Simulation summary

At the GGA-PBEsol level, cubic Ba2CoPO6 in Fm-3m (without spin polarization) shows a density of states within about 0.4 eV of the Fermi level of 0.710 states/eV per atom and an energy relative to the ferromagnetic start of 892.9 meV per Co atom.
At the LDA level, trigonal Ni5Ag3In4 in P3m1 shows a density of states within about 0.4 eV of the Fermi level of 0.647 states/eV per atom.
According to HSE, V5Rh6Ni in Immm (-3% uniaxial strain along [100]) has a density of states within about 0.4 eV of the Fermi level of 0.571 states/eV per atom, an energy relative to the unstrained cell of 6.788 meV/atom and a uniaxial stress, positive in tension of -5.073 GPa.
At the PBEsol+SOC level, tetragonal Sc2MnCdC in P4/mmm shows a density of states within about 0.4 eV of the Fermi level of 0.640 states/eV per atom, a largest spin moment on one atom of 2.586 μB and a largest orbital moment on one atom, in size of 0.022 μB.
According to MS1, cubic ZnCuAl4O8 in F-43m (at 8 GPa) has a density of states within about 0.4 eV of the Fermi level of 0.222 states/eV per atom, a spin polarisation near the Fermi level of -98.89 % and a largest spin moment on one atom of 0.668 μB.
At the LDA level, monoclinic Mg2HgO3 in P2/m shows a density of states within about 0.4 eV of the Fermi level of 0.133 states/eV per atom.
According to GGA-PBEsol, orthorhombic Zr6FeCd5 in Immm (at 6 GPa) has a density of states within about 0.4 eV of the Fermi level of 0.744 states/eV per atom.
According to MS-B86bl, trigonal Zr3O in P-31c (at the lattice parameters of Ti3O) has a density of states within about 0.4 eV of the Fermi level of 0.453 states/eV per atom.